Simulation summary

## TiNi10B3 [Fm-3m]
DFT (r2SCAN) results
free-carrier plasma energy without interband screening: 2.70 eV
ħω of the lowest plasmon: 16.07 eV
negative of the ratio of the real to the imaginary part of the permittivity at 633 nm: 0.24
solar absorptance of an opaque sample: 39 %
T_vis of a 10 nm film: 21 %
mean imaginary dielectric constant ε₂ due to interband transitions at wavelengths of 800 to 2500 nm: 51